First-principles data

With PET-OMat-S (machine-learned potential), we obtain for Hf2Ni4ZnAl (space group P-3m1) a cell volume per atom of 14.4 Å^3/atom. Calculations on the (11-20) surface of BaSiF6 (space group R-3m) (3.6 Å film) with HSE06 yield a mean nearest-neighbor separation of 1.819 Å, a film thickness (nucleus to nucleus) of 2.350 Å and a smallest interatomic separation of 1.683 Å.